Computed values

When LaPd4In6 (P-6m2) is calculated with r²SCAN, the La-5d N(EF) per eV per La atom is 0.73, the La-4f N(EF) per eV per La atom is 0.098, the Pd-4d N(EF) per eV per Pd atom is 0.20, the In-5s N(EF) per eV per In atom is 0.061 and the In-5p N(EF) per eV per In atom is 0.30.